Computed values

Compound & Space group & Method & Bulk modulus [GPa] \\
\hline
F₂Ni₄O₈PV & P2₁/c & r2SCAN meta-GGA & 124 \\